DFT results

Within DFT (r2SCAN), TiNbGe (space group I4/mmm) is found to have an E_form of -0.58 eV atom⁻¹. Within DFT (r2SCAN), MnFeCo₂ (space group P4/mmm) is found to have a dip position in the reflection spectrum of 560 nm and a reflectivity at the bottom of the spectral dip of 53 %. Within r2SCAN shifted to the HSE06 gap, LiMgInF6 (space group P42nm) is found to have a RI (long-wavelength limit) of 1.43, an ε∞ of 2.05, a real part of the complex refractive index at 589 nm of 1.44, a long-wavelength Δn of 0.023, a double refraction for 589 nm light of 0.023 and a constringence of 95. Within r2SCAN+U, Mn₃Fe₃Te₂O₁₆ (space group P1) is found to have a [110] hole mass of 1.7 m₀ and a mh* at 11° from [11̄0] of 19 m₀. La₂ONBr (space group C2/m) was studied in DFT (r2SCAN), where its E_form equals -2.58 eV atom⁻¹. Sc5Ga2Al (space group I4/mcm) was studied in DFT (r2SCAN), where its ρλ along the worst axis equals 36.4 ×10⁻¹⁶ Ω m² and its charge-current spin polarization Pj equals 12 %. Zr₂Ru₃Sb₂ (space group R3m) was studied in DFT (r2SCAN), where its occupation n_4d per Zr atom equals 3.0, its centre of gravity of the occupied Zr 4d states with respect to the top of the valence band equals -2.72 eV, its occupation n_4d per Ru atom equals 7.6, its centre of gravity of the occupied Ru 4d states with respect to the top of the valence band equals -2.51 eV, its occupation n_5s per Sb atom equals 1.4 and its centre of gravity of the occupied Sb 5s states with respect to the top of the valence band equals -10.69 eV. Within r2SCAN+rVV10, C₁₂H₁₂Cl₄N₂O₂U (space group P1̄) is found to have an occupation n_5f per U atom of 2.7, a centre of gravity of the occupied U 5f states with respect to the top of the valence band of -1.70 eV, an occupation n_2p per C atom of 2.7, a centre of gravity of the occupied C 2p states with respect to the top of the valence band of -4.69 eV, an occupation n_2p per O atom of 4.4 and a centre of gravity of the occupied O 2p states with respect to the top of the valence band of -2.60 eV. Within DFT (r2SCAN), Tl₃Mn₂PaS₆ (space group C2/m) is found to have a principal EFG component Vzz at the Mn site of 0.70 ×10²¹ V/m², a Mn-site field-gradient asymmetry parameter of 0.12, an unsigned quadrupole coupling constant (QCC) of Mn of 5.58 MHz and a highest Mn NQR frequency of 1.67 MHz. AuInSe₂ (space group I4̄2m) was studied in r2SCAN+rVV10, where its principal EFG component Vzz at the In site equals -0.90 ×10²¹ V/m², its In-site field-gradient asymmetry parameter equals 0.00, its unsigned quadrupole coupling constant (QCC) of In equals 16.9 MHz, its highest In NQR frequency equals 2.81 MHz, its principal EFG component Vzz at the Se site equals 6.81 ×10²¹ V/m² and its Se-site field-gradient asymmetry parameter equals 0.67. Cs2RbLuCl6 (space group Fm-3m) was studied in r2SCAN+rVV10, where its principal EFG component Vzz at the Cs site equals 0.00 ×10²¹ V/m², its principal EFG component Vzz at the Rb site equals 0.00 ×10²¹ V/m², its principal EFG component Vzz at the Lu site equals 0.00 ×10²¹ V/m², its principal EFG component Vzz at the Cl site equals 2.60 ×10²¹ V/m², its Cl-site field-gradient asymmetry parameter equals 0.00 and its unsigned quadrupole coupling constant (QCC) of Cl equals 5.13 MHz. Ag₂BeSnSe₄ (space group I4̄) was studied in r2SCAN+rVV10, where its Bader volume averaged over Ag sites equals 22.9 Å3, its Bader volume averaged over Be sites equals 2.4 Å3, its Bader volume averaged over Sn sites equals 21.1 Å3 and its Bader volume averaged over Se sites equals 30.9 Å3.